DFT results

ordered NaHg$_{0.5}$Cd$_{0.5}$F$_4$ (P-1)
functional: r²SCAN
spin polarisation of current: 100 %

K$_3$U$_2$TiS$_6$ (C2/m)
functional: r²SCAN
spin polarisation of current: 100 %

BaN2F (Pmmn)
functional: r²SCAN
spin polarisation of current: 100 %

Cu3V(PO4)4 (Pm)
functional: r²SCAN
spin polarisation of current: -100 %

KRh$_2$O$_4$ (Pm)
functional: r²SCAN
spin polarisation of current: 8 %

YRh$_4$O$_8$ (R-3m)
functional: r²SCAN
spin polarisation of current: -99 %

BaGdCo$_2$O$_5$ (P4/mmm)
functional: r²SCAN+U
spin polarisation of current: -2 %

Rb$_2$PuTa$_2$O$_7$ (I4/mmm)
functional: r²SCAN+U
spin polarisation of current: -26 %

Rb$_3$Ce$_3$CrSe$_8$ (R-3m)
functional: r²SCAN+rVV10
spin polarisation of current: 100 %

Sr$_2$NiO$_3$F (I4mm)
functional: r²SCAN+U
spin polarisation of current: 100 %

Rb4NaNp3S8 (R-3m)
functional: r²SCAN+rVV10
spin polarisation of current: 100 %

W4O10(PO4) (P212121)
functional: r²SCAN+U
spin polarisation of current: 95 %

Sr$_2$NiZn$_2$As$_3$ (P6$_3$/mmc)
functional: r²SCAN
spin polarisation of current: -11 %

Ce$_4$N$_2$Se$_3$ (C2/c)
functional: r²SCAN
spin polarisation of current: 98 %

CrRhGeO6 (P42nm)
functional: r²SCAN+U
spin polarisation of current: 100 %

RbZn$_2$F$_6$ (P-31m)
functional: r²SCAN
spin polarisation of current: -100 %